tetragonal SnPbK2H6 in P4/mmm
functional: PET-MAD-S 1.6 (machine-learned potential)
formation enthalpy: 0.11 eV atom⁻¹

orthorhombic Ti5Hf2N7 in Immm
functional: PET-OMAD-S (machine-learned potential)
formation enthalpy: -1.93 eV atom⁻¹

orthorhombic Pb2Cs2Br3I3 in Pmm2
functional: DFT (PBE)
formation enthalpy: -1.26 eV atom⁻¹

rhombohedral PbSiAs2 in R3m
functional: r2SCAN+rVV10
remark: doubtful: it includes the strain energy of another functional's geometry
formation enthalpy: 0.06 eV atom⁻¹

cubic TlCu2Lu in Fm-3m
functional: PBE+D3(BJ)
formation enthalpy: -0.16 eV atom⁻¹

tetragonal MoTaN in P4/nmm
functional: DFT (PBEsol)
formation enthalpy: -0.91 eV atom⁻¹

trigonal WIn8SSe6 in P3m1
functional: DFT-LDA
remark: doubtful: it includes the strain energy of another functional's geometry
formation enthalpy: -0.17 eV atom⁻¹

TiSnTaSe6, sheet
functional: optB88-vdW
formation enthalpy: -0.66 eV atom⁻¹

hexagonal NbTa2HfN4 in P-6m2, P-6m2 site ordering, fraction of unlike pairs = 20%
functional: DFT (PBE)
formation enthalpy: -1.33 eV atom⁻¹

orthorhombic Al12CuIr3 in Pmm2
functional: DFT (PBE)
formation enthalpy: -0.48 eV atom⁻¹

trigonal NbW3S5Se3 in P3m1
functional: rev-vdW-DF2
formation enthalpy: -0.86 eV atom⁻¹

hexagonal AlBP2 in P-6m2
functional: PET-MAD-S 1.6+D3(BJ) (machine-learned potential)
formation enthalpy: 0.38 eV atom⁻¹

GaB2N2P in Cm
functional: PET-OMat-S (machine-learned potential)
formation enthalpy: -0.38 eV atom⁻¹

rhombohedral Fe2BiLaO6 in R3
functional: RPBE
formation enthalpy: -1.69 eV atom⁻¹

cubic Fe2Sc in Fd-3m
functional: SevenNet-0 (machine-learned potential)
formation enthalpy: -0.36 eV atom⁻¹

trigonal Nb2Pb4O9 in P-3m1
functional: MACE-MPA-0 (machine-learned potential)
formation enthalpy: -1.91 eV atom⁻¹

orthorhombic In2Ca2O5 in Ima2
functional: DFT (PBE)
remark: doubtful: it includes the strain energy of another functional's geometry
formation enthalpy: -2.13 eV atom⁻¹

rhombohedral In2Sc2Te3 in R-3m
functional: PBE+D3(BJ)
formation enthalpy: -0.37 eV atom⁻¹

gamma-MgH2, initial space group Pca2_1
functional: r2SCAN meta-GGA
formation enthalpy: -0.26 eV atom⁻¹
experimental value: MgH2 (rutile, P42/mnm): formation enthalpy -17.2 kcal/mol (298 K)

trigonal GaInAs2 in P3m1
functional: PBE+D3(BJ)
formation enthalpy: -0.20 eV atom⁻¹

rhombohedral AlSc4N5 in R-3m
functional: DFT (PBE)
formation enthalpy: -1.73 eV atom⁻¹

monoclinic ZnMgO2 in Cm, Cm site ordering, fraction of unlike pairs = 56%
functional: SevenNet-0 (machine-learned potential)
formation enthalpy: -2.07 eV atom⁻¹

monoclinic PbSn4GeSe6 in C2/m
functional: DFT (PBE)
remark: doubtful: it includes the strain energy of another functional's geometry
formation enthalpy: -0.41 eV atom⁻¹

monoclinic Nb3Si3C5 in Cm
functional: DFT (PBEsol)
formation enthalpy: 0.02 eV atom⁻¹